First-principles data

We ran DFT (LDA) on SiO2 in I41/amd and found that its relative total energy (P41212 phase taken as zero) is 51.58 meV atom⁻¹.
When beta-stannous fluoride in P2_12_12_1, #19 is calculated with WC (remark: doubtful: it includes the strain energy of another functional's geometry), the relative total energy (P41212 phase taken as zero) is 0.06 meV atom⁻¹.